Simulation summary

r2SCAN on HSE06 geometries run on hexagonal GeO₂, Si on the Ge site neighboring Y on the Ge site (SiGe–YGe), charge 0, spin 1/2, about C1 symmetry, nucleus: Ge with 4 O at 1.70 to 1.77 Å, 4.04 Å from the atom with the most spin (remark: a lower, rearranged state exists) finished: quadrupole coupling eQVzz/h of ⁷³Ge = 30.0 MHz, net spin on the atom (in its Voronoi cell) = -0.001 electrons